Simulation summary

| compound | system | method | remark | result |
|---|---|---|---|---|
| amorphous HfO2 with 6.7 OH per nm² | reaction CoCp(CO)2 → Co(C5H5)(CO)* + CO (CoCp(CO)2 = dicarbonyl(cyclopentadienyl)cobalt), 1.19 nm² cell, gas at 10 Pa | transition-state theory on ωB97M-V//r2SCAN+rVV10 | r2SCAN+rVV10 missed its lab check on sticking probabilities; a higher saddle may lie on the way; one patch of a glass that a learned potential made; other bonds change too; the saddle may be that of another motion | Arrhenius activation energy of the reaction from the adsorbed state at 250 °C 1.16 eV; decadic logarithm of the rate coefficient in s⁻¹ for reaction out of the adsorbed state at 250 °C 1.9; log10(k_rev/s⁻¹) at 250 °C 7.0; lg of the reactive collision probability at the surface at 250 °C -7.3 |
| clean (100) surface of TiN | reaction [C2H5S]* + Ru(EtCp)2 → EtCp* + [C2H5S]Ru(EtCp) (Ru(EtCp)2 = bis(ethylcyclopentadienyl)ruthenium) at a full inhibitor layer of diethyl disulfide (bound by Et2S2 → 2 C2H5S*; 2.8 per nm²), surface cell area 1.78 nm² | rev-vdW-DF2//r2SCAN+rVV10 | not checked against measurements; from a constrained structure, not a true saddle | ΔE_TS (vs. separated reactants) 4.82 eV |